TeF4 → TeF3 + F (gas phase) was studied in PBE0-D3(BJ)//ωB97X-D3(BJ) (remark: not checked against measurements), where its ΔE_diss(0 K) equals 4.22 eV. Tricarbonyl(trimethylenemethane)ruthenium adsorbed on a full inhibitor layer of aniline (bound by aniline + OH* → C6H6N* + H2O; 4.5 per nm²) on a-Al2O3 with a surface OH coverage of 7.2 per nm² (1.11 nm² supercell) was studied in transition-state theory on ωB97M-V//r2SCAN+rVV10 (remark: not checked against measurements; one patch of a glass that a learned potential made; the slab has a lower form; with estimated vibrations), where its log10 k_des (k_des in s⁻¹) for desorption of the intact molecule at 150 °C equals 12.6.